Computed values

PBE0-D3(BJ)//ωB97X-D3(BJ) gives the gas-phase electron-impact dissociative ionization CoF + e⁻ → Co⁺ + F + 2e⁻ (remark: not checked against measurements; a ground state's spin is unsure) a thermodynamic threshold (T = 0 K) of 12.15 eV. B2GP-PLYP-D3(BJ)//ωB97X-D3(BJ) predicts that the gas-phase dissociative ionization e⁻ + GaCl3(SMe2) → GaCl2(SMe2)⁺ + Cl + 2 e⁻ (remark: not checked against measurements) has a thermodynamic threshold (T = 0 K) of 10.83 eV. PBE0-D3(BJ)//ωB97X-D3(BJ) predicts that the gas-phase dissociative ionization e⁻ + Ir(hfac) → Ir⁺ + hfac + 2 e⁻ (hfac: hexafluoroacetylacetonato) (remark: not checked against measurements; includes a large, rough spin-orbit shift; a ground state's spin is unsure) has a thermodynamic threshold (T = 0 K) of 12.30 eV. ωB97M-V//ωB97X-D3(BJ) predicts that the gas-phase ion-pair formation e⁻ + Ru(EtCp)Et(CO) → Ru(EtCp)Et⁻ + CO⁺ + e⁻ (remark: not checked against measurements) has a thermodynamic threshold (T = 0 K) of 15.83 eV. PBE0-D3(BJ)//ωB97X-D3(BJ) predicts that the gas-phase ion-pair formation e⁻ + C6H5F → Ph⁺ + F⁻ + e⁻ (parent molecule: fluorobenzene) (remark: not checked against measurements) has a thermodynamic threshold (T = 0 K) of 10.40 eV. ωB97M-V//ωB97X-D3(BJ) gives the gas-phase dissociative ionization e⁻ + SiMe2(OSiH3) → SiMe2 + SiH3O⁺ (rearranged) + 2 e⁻ (remark: not checked against measurements) a thermodynamic threshold (T = 0 K) of 10.52 eV. B2GP-PLYP-D3(BJ)//ωB97X-D3(BJ) predicts that the gas-phase dissociative ionization e⁻ + Fe(CO)4(CNMe) → Fe(CO)3(CNMe) + CO⁺ + 2 e⁻ (CNMe: methyl isocyanide) (remark: this method's mean absolute error is over its lab check's limit; the double hybrid and the other functionals disagree; a ground state's spin is unsure; spin-contaminated) has a thermodynamic threshold (T = 0 K) of 17.81 eV. CCSD(T)//ωB97X-D3(BJ) predicts that the dissociative attachment process e + NClBr → Cl⁻ + NBr in the gas phase (remark: not checked against measurements) has a thermodynamic threshold (T = 0 K) of -1.52 eV. r2SCAN-D4//ωB97X-D3(BJ) gives the gas-phase ion-pair formation e⁻ + GaMe2(OH) → GaMe2⁺ + OH⁻ + e⁻ (remark: not checked against measurements) a thermodynamic threshold (T = 0 K) of 8.92 eV. ωB97M-V//ωB97X-D3(BJ) gives dissociative electron capture by As(NH2)2 in the gas phase giving As(NH2) + NH2⁻ (remark: not checked against measurements; a ground state's spin is unsure) a thermodynamic threshold (T = 0 K) of 2.17 eV. r2SCAN-D4//ωB97X-D3(BJ) gives the gas-phase EI fragmentation pathway SnHBr + e⁻ → SnH + Br⁺ + 2e⁻ (remark: not checked against measurements) a thermodynamic threshold (T = 0 K) of 15.20 eV. r2SCAN-D4//ωB97X-D3(BJ) predicts that the gas-phase dissociative electron attachment e⁻ + SiCl2(OMe2) → SiCl(OMe2) + Cl⁻ (remark: not checked against measurements) has a thermodynamic threshold (T = 0 K) of 0.80 eV. ωB97M-V//ωB97X-D3(BJ) predicts that the gas-phase dissociative electron attachment e⁻ + SbH2(NMe2) → SbH2⁻ + NMe2 (remark: not checked against measurements) has a thermodynamic threshold (T = 0 K) of 0.69 eV. B2GP-PLYP-D3(BJ)//ωB97X-D3(BJ) predicts that the gas-phase dissociative electron attachment e⁻ + SnMe(NMe2) → Sn(NMe2)⁻ + CH3 (remark: not checked against measurements) has a thermodynamic threshold (T = 0 K) of 1.81 eV. B2GP-PLYP-D3(BJ)//ωB97X-D3(BJ) gives the gas-phase dissociative ionization e⁻ + AlCl2(NH2) → AlCl(NH2)⁺ + Cl + 2 e⁻ (remark: not checked against measurements) a thermodynamic threshold (T = 0 K) of 12.31 eV. r2SCAN-D4//ωB97X-D3(BJ) gives the process LiH(g) + e⁻ → Li(g) + H⁺(g) + 2e⁻ (remark: not checked against measurements) a thermodynamic threshold (T = 0 K) of 15.89 eV. PBE0-D3(BJ)//ωB97X-D3(BJ) predicts that dissociative ionization of gas-phase InHFCl by electron impact to give InHF⁺ + Cl + 2e⁻ (remark: not checked against measurements) has a thermodynamic threshold (T = 0 K) of 11.56 eV. ωB97M-V//ωB97X-D3(BJ) gives the gas-phase dissociative electron attachment e⁻ + SiH3(StBu) → SiH3⁻ + StBu (remark: not checked against measurements) a thermodynamic threshold (T = 0 K) of 2.20 eV. ωB97M-V//ωB97X-D3(BJ) predicts that the gas-phase ion-pair formation e⁻ + Mo(NtBu)2Me → Mo(NtBu)2⁺ + CH3⁻ + e⁻ (remark: not checked against measurements) has a thermodynamic threshold (T = 0 K) of 9.15 eV. B2GP-PLYP-D3(BJ)//ωB97X-D3(BJ) gives the gas-phase dissociative electron attachment e⁻ + Ni(EtCp)2 → Ni(EtCp)⁻ + EtCp (remark: not checked against measurements; a ground state's spin is unsure) a thermodynamic threshold (T = 0 K) of 2.40 eV. B2GP-PLYP-D3(BJ)//ωB97X-D3(BJ) gives the gas-phase dissociative electron attachment e⁻ + HfCp2Me2 → HfCpMe2 + Cp⁻ (remark: not checked against measurements) a thermodynamic threshold (T = 0 K) of 2.85 eV. CCSD(T)//ωB97X-D3(BJ) gives the gas-phase dissociative electron attachment e⁻ + GeH2(NMe3) → GeH(NMe3)⁻ (as loosely held pieces) + H (remark: not checked against measurements) a thermodynamic threshold (T = 0 K) of 2.83 eV. r2SCAN-D4//ωB97X-D3(BJ) predicts that the dissociative attachment process e + TaCl4(NH2) → Cl⁻ + TaCl3(NH2) in the gas phase (remark: not checked against measurements) has a thermodynamic threshold (T = 0 K) of 0.49 eV. r2SCAN-D4//ωB97X-D3(BJ) gives dissociative electron capture by B(NH2)2 in the gas phase giving B(NH2) + NH2⁻ (remark: not checked against measurements) a thermodynamic threshold (T = 0 K) of 3.63 eV.